| Compound | Space group | Theory | E_form [eV/atom] |
|---|---|---|---|
| Al₄NP₂As | Cm | DFT (PBEsol) | -0.60 |